First-principles data

crystal	symmetry	functional	remark	result
SrLaPd2As2	P-3m1	PET-OMat-S (machine-learned potential)	without LO-TO splitting	maximum zone-center phonon frequency (no LO-TO splitting) 201 1/cm
tetragonal PdNiIn	P4/nmm	SevenNet-l3i5 (machine-learned potential)	-	ΔEf -0.23 eV/atom
triclinic CdAl5	P-1	DFT (LDA)	-	computed VBM–CBM gap 0.00 eV
Ti2S2SeTe	P3m1	DFT (r2SCAN)	-	density of electronic states g(E) within roughly 0.2 eV on either side of the Fermi level 0.289 states/eV per atom